{"compound": "CaRh2Si2", "space_group": "I4/mmm", "system": "(001) surface plane, half a layer of Ca termination above Si", "method": "DFT (r2SCAN)", "surface energy [J/m²]": 1.3}
{"compound": "Gd2Au2Sn", "space_group": "P4/mbm", "system": "(110) surface plane, half a layer of Gd termination above Au", "method": "DFT (r2SCAN)", "work function [eV]": 3.7}
{"compound": "LiNbO3-type ZnSnO3", "space_group": "R3c", "system": "Li on Zn's site", "method": "r2SCAN with HSE06 band edges", "emission width at 300 K (electron capture at charge 0) [eV]": 0.64}
{"compound": "hexagonal La2O3", "system": "(Sr_La + Zr_La) complex", "method": "hybrid DFT (HSE06)", "remark": "shallow levels aren't counted", "lowest stable charge [e]": -2}
{"compound": "InAlTe3", "space_group": "Cc", "system": "H_i center", "method": "hybrid DFT (HSE06)", "transition level above valence band (+1/-1) [eV]": 0.89, "transition level below conduction band (+1/-1) [eV]": 0.71}
{"compound": "CaSi2", "space_group": "I41/amd", "system": "(112) surface, ending in Si over Ca", "method": "DFT (r2SCAN)", "outer atoms move out from slab middle (Si) [Å]": 0.01}
{"compound": "Ga8SbAs7", "space_group": "F-43m", "system": "O_As center, Wyckoff position 24g (0.0, 0.25, 0.25)", "method": "hybrid DFT (HSE06)", "transition level above valence band (+1/-1) [eV]": 0.52, "transition level below conduction band (+1/-1) [eV]": 0.40}
{"compound": "2H-MoS2", "system": "N_i center", "method": "DD-RSH-CAM", "transition level above valence band (0/-1) [eV]": 0.75, "transition level below conduction band (0/-1) [eV]": 0.72}
{"compound": "rutile SnO2", "space_group": "P42/mnm", "system": "C on O's site, in the growth that favours it most", "method": "r2SCAN with HSE06 band edges", "formation energy with Fermi level at valence band top (charge +4) [eV]": -2.90}
{"compound": "CuSCN", "space_group": "P63mc", "system": "Si on N's site, in equilibrium with the phases into which the crystal would decompose", "method": "r2SCAN with HSE06 band edges", "formation energy with Fermi level at valence band top (charge +1) [eV]": 5.74, "formation energy with Fermi level at valence band top (charge 0) [eV]": 6.20, "formation energy with Fermi level at valence band top (charge -1) [eV]": 7.71}
{"compound": "inverse perovskite Ca3PbO", "system": "(100) surface plane, half a layer of Ca2O termination above CaPb, from the bulk band edges", "method": "DFT (r2SCAN)", "remark": "The ionisation energy lies outside the usual range, so it may be wrong", "ionization potential [eV]": 1.7}
{"compound": "wurtzite AlN", "space_group": "P6_3mc", "system": "(B_Al + B_Al) complex", "method": "hybrid DFT (HSE06)", "remark": "shallow levels aren't counted", "highest stable charge [e]": 1}
{"compound": "Mg2CdZnS4", "space_group": "I-42m", "system": "(101) surface plane, half a layer of Mg termination above S, from the bulk band edges", "method": "DFT (r2SCAN)", "electron affinity [eV]": 3.3}
{"compound": "BiSb3S6", "space_group": "P2_1/m", "system": "(001) surface plane, S termination above S and Sb", "method": "r2SCAN+rVV10", "tensile surface stress averaged over directions [N/m]": 0.1}
{"compound": "2H-AgGaO2", "system": "(10-10) surface plane, AgO2 termination above 2 Ga", "method": "DFT (r2SCAN)", "outer atoms move out from slab middle (Ag) [Å]": 0.04, "outer atoms move out from slab middle (O) [Å]": -0.02}
{"compound": "MgB7", "space_group": "Imma", "system": "(011) surface plane, 2 B termination above MgB2, from the bulk band edges", "method": "DFT (r2SCAN)", "ionization potential [eV]": 5.4}
{"compound": "MgSe0.25Te0.75", "space_group": "P6_3mc", "system": "random solid solution", "method": "r2SCAN+rVV10", "mixing energy [meV/atom]": 11.5, "interaction parameter [eV per shared site]": 0.123, "density [g/cm³]": 3.69, "volume above Vegard's law [%]": -0.2}
{"compound": "Cs2GeCl6", "space_group": "Fm-3m", "system": "(110) surface plane, 2 Cl termination above Cs2GeCl2", "method": "r2SCAN+rVV10", "outer atoms move out from slab middle (Cl) [Å]": -0.04}
{"compound": "dhcp La", "space_group": "P63/mmc", "system": "(10-10) surface, ending in half a plane of La over La", "method": "DFT (r2SCAN)", "tensile surface stress averaged over directions [N/m]": 0.6}
{"compound": "SiC", "space_group": "P3m1", "system": "V_C center, Wyckoff 1c, x = 2/3, y = 1/3, z = 0.95", "method": "r2SCAN with HSE06 band edges", "emission width at 300 K (hole capture at charge +1) [eV]": 0.50}
{"compound": "Li4InAsO6", "space_group": "C2", "system": "N on O's site, site 4c at 0.22 0.3 0.73", "method": "r2SCAN with HSE06 band edges", "transition level above valence band (+1/0) [eV]": 1.18, "transition level below conduction band (+1/0) [eV]": 3.71, "transition level above valence band (0/-1) [eV]": 2.37, "transition level below conduction band (0/-1) [eV]": 2.52}
{"compound": "C8H18Cd2Cl4N2O6", "space_group": "P21/c", "method": "hybrid DFT (HSE06)", "theoretical layer band gap [eV]": 5.40}
{"compound": "benitoite-type KMgP3O9", "system": "Mg_i center", "method": "hybrid DFT (HSE06)", "remark": "further charges may be stable", "transition level above valence band (+2/+1) [eV]": 5.32, "transition level below conduction band (+2/+1) [eV]": 1.69}
{"compound": "La4As3", "space_group": "I-43d", "system": "(110) surface plane, As termination above LaAs and, on the other side, LaAs termination above 2 La", "method": "r2SCAN+rVV10", "mean surface energy [J/m²]": 1.13, "mean tensile surface stress averaged over directions [N/m]": 0.2}
{"compound": "Sr2CaBi2", "space_group": "P-3m1", "system": "(10-11) surface plane, Sr termination above Bi, from the bulk band edges", "method": "r2SCAN+rVV10", "electron affinity [eV]": 2.1}
{"compound": "BaV8O21", "space_group": "P-1", "system": "vanadium self-interstitial", "method": "r2SCAN with HSE06 band edges", "remark": "further charges may be stable", "transition level above valence band (+5/+4) [eV]": 1.88, "transition level below conduction band (+5/+4) [eV]": 0.53}
{"compound": "BaCu8P4", "space_group": "I4/m", "system": "(350) surface plane, BaCu2 (out of BaCu4) termination above 2 P (out of Cu2P2), 2 Cu (out of Cu2P2), BaCu2 (out of BaCu4) and Cu2P2", "method": "DFT (r2SCAN)", "work function [eV]": 3.1}
{"compound": "Pr2Ni2Cd", "space_group": "P4/mbm", "system": "(110) surface, ending in half a plane of Cd over Pr", "method": "DFT (r2SCAN)", "surface energy [J/m²]": 1.2}
{"compound": "Bi2S6O21", "space_group": "P-1", "system": "Pb on Bi's site, site 2i at 0.08 0.09 0.26", "method": "DD-RSH-CAM", "remark": "further charges may be stable", "transition level above valence band (+1/0) [eV]": 2.18, "transition level below conduction band (+1/0) [eV]": 6.22, "transition level above valence band (0/-1) [eV]": 2.21, "transition level below conduction band (0/-1) [eV]": 6.19}
{"compound": "Mg2HgS3", "space_group": "Fdd2", "system": "Li_Mg center, Wyck. 16b, frac. coords. 0.0 0.17 0.5", "method": "r2SCAN with HSE06 band edges", "emission width at 300 K (electron capture at charge 0) [eV]": 0.48}
{"compound": "YNiBi0.514Sb0.486", "space_group": "F-43m", "system": "random solid solution", "method": "hybrid DFT (HSE06)", "theoretical band gap [eV]": 0.4}
{"compound": "PdSe2", "space_group": "P2_1/c", "system": "Br_Se center", "method": "r2SCAN+rVV10 with HSE06 band edges", "remark": "further charges may be stable", "zero phonon line (hole capture at charge -1) [eV]": 0.75, "relaxation energy (hole capture at charge -1) [eV]": 0.12, "mean phonon energy (hole capture at charge -1) [meV]": 15, "lower bound on the Huang Rhys factor (hole capture at charge -1)": 8.1, "classical barrier to nonradiative capture (hole capture at charge -1) [eV]": 0.80, "emission peak if radiative (hole capture at charge -1) [eV]": 0.63}